Calculated properties

Calculations on an interstitial Ge atom in fluorinated silicate glass (SiOF) containing 7% F (q = 0, ensemble mean over amorphous models, lowest-energy site in each) with DD-PBE0 on r2SCAN geometries (remark: not checked against measurements; the glass is a bond-switching model) yield a solution energy (against a free Ge atom) of -0.36 eV.
With optB86b-vdW on r2SCAN geometries, we obtain for Rh on Ni's site in NiAl (Pm-3m) (remark: not checked against measurements) a solution energy (against bulk Rh and bulk Ni) of -0.58 eV.
With PBEsol on rescaled r2SCAN geometries, we obtain for C trapped at a vacancy of Ru in ruthenium aluminide (Pm-3m) (C coordinated by 2 Al and 3 Ru, vacancy formation energy included, C referenced to diamond and removed Ru to elemental Ru) (remark: not checked against measurements; a site further from the vacancy may bind it more) a solution energy (without zero-point energy) of 3.04 eV.
Calculations on interstitial Br in TiSi2 (Fddd) (most stable site, Br takes a site of Si and pushes that atom out, Br next to 5 Ti and 10 Si, host Si displaced off the lattice sites, Br taken from Br2 gas) with r2SCAN meta-GGA (remark: not checked against measurements) yield a solution energy (without zero-point energy) of 3.94 eV and a solution energy (with zero-point energy) of 3.96 eV.
Calculations on the Fe_i defect in titanium nitride (Fm-3m) with r2SCAN meta-GGA (remark: not checked against measurements) yield a solution energy (against bulk Fe) of 6.98 eV.
With PBEsol on r2SCAN geometries, we obtain for Si on N's site in Nb2N (P-31m) (the lowest of the inequivalent sites) (remark: not checked against measurements) a solution energy (against bulk Si and N2) of 4.82 eV.
With PBE0-D3(BJ) on r2SCAN+rVV10 geometries, we obtain for one He atom in HfAl2O5 (amorphous) (lowest-energy interstitial site of one cell, centre 2.35 Å from the nearest pristine host atom, shortest contact with the host He···O 2.44 Å) (remark: not checked against measurements; a learned potential made the glass) a solution energy (from the free gas, negative if bound) of 0.27 eV.
Calculations on H trapped at a vacancy in molybdenum (Im-3m) (hydrogen uptake from gaseous H2 at a site bordered by 5 Mo, counting the cost of creating the vacancy) with r2SCAN+rVV10 on rescaled r2SCAN geometries (remark: not checked against measurements) yield a solution energy (without zero-point energy) of 2.74 eV and a solution energy (with zero-point energy from r2SCAN) of 2.73 eV.
Calculations on H trapped at a vacancy of N in tantalum nitride (P-62m) (H adjacent to 5 Ta and 2 N, including the cost of creating the N vacancy, relative to gas-phase H2 and pure nitrogen) with r2SCAN meta-GGA (remark: not checked against measurements) yield a solution energy (without zero-point energy) of 3.88 eV and a solution energy (with zero-point energy) of 3.92 eV.
Calculations on one Ar atom in SiO2 (amorphous) (lowest-energy interstitial site of one cell, centre 3.38 Å from the nearest pristine host atom, shortest contact with the host Ar···O 3.40 Å) with rev-vdW-DF2 on r2SCAN+rVV10 geometries (remark: not checked against measurements; a learned potential made the glass) yield a solution energy (from the free gas, negative if bound) of -0.22 eV.
With rev-vdW-DF2 on r2SCAN+rVV10 geometries, we obtain for one HCl molecule in fluorosilicate glass (SiOF) with 7 atomic percent fluorine (model composition Si36F8O68) (lowest-energy interstitial site of one cell, centre 3.12 Å from the nearest pristine host atom, shortest contact with the host H···F 2.01 Å) (remark: not checked against measurements; the glass is a bond-switching model) a solution energy (from the free gas, negative if bound) of -0.44 eV.
Calculations on one H2O molecule in amorphous silicon nitride with 20 at.% incorporated H (SiN:H, simulated as Si44N62H26) (most stable site in a single supercell, center 2.06 Å from the nearest unperturbed host atom, shortest guest–host distance d(H–H) = 1.69 Å) with r2SCAN+rVV10 (remark: not checked against measurements; the glass is a bond-switching model; for the intact gas, which may also react with the glass) yield a solution energy (from the free gas, negative if bound) of -0.69 eV and a zero-point correction to the solution energy of 0.10 eV.
With r2SCAN+rVV10, we obtain for one N2 molecule in HfO2 (amorphous) (lowest-energy interstitial site of one cell, centre 1.87 Å from the nearest pristine host atom, shortest contact with the host N···O 2.36 Å) (remark: not checked against measurements; a learned potential made the glass; bonds of the glass change; for the intact gas, which may also react with the glass) a solution energy (from the free gas, negative if bound) of 1.18 eV and a zero-point correction to the solution energy of 0.08 eV.
Calculations on interstitial Al in amorphous Pd80Si20 (relaxation started from the biggest holes in the network, averaged over sites) with RPBE on r2SCAN geometries (remark: not checked against measurements; a learned potential made the glass) yield a solution energy (against bulk Al) of -1.37 eV.
With optB86b-vdW on r2SCAN geometries, we obtain for interstitial Ru in MoP (P-6m2) (remark: not checked against measurements) a solution energy (against bulk Ru) of 5.47 eV.
With r2SCAN on r2SCAN+rVV10 geometries, we obtain for one triplet O2 molecule in P-doped amorphous SiO2 (PSG) with eight Si atoms for every P atom (simulation cell Si32P4O74) (most stable site in a single supercell, center 2.97 Å from the nearest unperturbed host atom, shortest guest–host distance d(O–O) = 2.89 Å) (remark: not checked against measurements; the glass is a bond-switching model; the search can miss sites where the gas takes an electron or reacts) a solution energy (from the free gas, negative if bound) of -0.06 eV.
With HSE06 on r2SCAN geometries, we obtain for interstitial K in amorphous Y2O3 (charge state +1, EF at midgap, averaged over the lowest-energy site of each cell) (remark: not checked against measurements; a learned potential made the glass; the glass settled further in some cells) a solution energy (against a free K atom) of -1.59 eV.
Calculations on one HCl molecule in Si22C22O33H66 supercell representing low-k OSG (SiCOH) with one terminal methyl per Si (lowest-energy interstitial site of one cell, centre 2.7 Å from the nearest pristine host atom, shortest contact with the host H···O 1.80 Å) with rev-vdW-DF2 on r2SCAN+rVV10 geometries (remark: not checked against measurements; the glass is a bond-switching model) yield a solution energy (from the free gas, negative if bound) of -0.49 eV.
Calculations on the H_i defect in zirconium disilicide (Cmcm) (lowest-energy site, H coordinated by 2 Si and 2 Zr, relative to gas-phase H2) with r2SCAN meta-GGA (remark: not checked against measurements) yield a solution energy (without zero-point energy) of 0.98 eV and a solution energy (with zero-point energy) of 1.04 eV.
With PBE0-D3(BJ) on r2SCAN+rVV10 geometries, we obtain for one CO molecule in organosilicate glass (SiCOH) with CH3/Si = 1/3 (Si30C10O55H30 model) (lowest-energy interstitial site of one cell, centre 3.34 Å from the nearest pristine host atom, shortest contact with the host C···H 2.93 Å) (remark: not checked against measurements; the glass is a bond-switching model) a solution energy (from the free gas, negative if bound) of -0.30 eV.
Calculations on S trapped at a vacancy of Al in scandium trialuminide (Pm-3m) (S coordinated by 8 Al and 4 Sc, vacancy formation energy included, S from H2S releasing H2, removed Al referenced to elemental Al) with r2SCAN meta-GGA (remark: not checked against measurements) yield a solution energy (without zero-point energy) of 0.87 eV and a solution energy (with zero-point energy) of 0.77 eV.
Calculations on the O_i defect in copper (Fm-3m) (most favorable position, O 6-fold coordinated by Cu, with respect to O in gaseous O2) with r2SCAN+rVV10 on rescaled r2SCAN geometries (remark: the same calculation in r2SCAN missed its lab check on heats of solution) yield a solution energy (without zero-point energy) of 0.05 eV and a solution energy (with zero-point energy from r2SCAN) of 0.07 eV.
Calculations on the Mg_i defect in tungsten carbide (P-6m2) with PBEsol on r2SCAN geometries (remark: not checked against measurements) yield a solution energy (against bulk Mg) of 9.00 eV.
Calculations on interstitial Co in amorphous GeSe2 (charge state +1, EF at midgap, averaged over the lowest-energy site of each cell) with PBEsol on r2SCAN geometries (remark: not checked against measurements; a learned potential made the glass; the guest binds to a flaw of the glass in some cells; the glass settled further in some cells) yield a solution energy (against bulk Co) of 0.49 eV and a solution energy (against a free Co atom) of -5.33 eV.